Task: estimate the HSE06+SOC result for electrons in Ba2Ca2P2S (I4/mmm).
Answer: Seebeck coefficient at 300 K (doping 1e+18 per cm³) -384 μV/K, Seebeck coefficient at 300 K (doping 1e+19 per cm³) -197 μV/K and Seebeck coefficient at 300 K (doping 1e+20 per cm³) -66 μV/K

Q: What does r2SCAN give for AgO12P3Zr2 (R-3c, rhombohedral)?
A: The isochoric specific heat at 298 K is 0.523 J/(g K).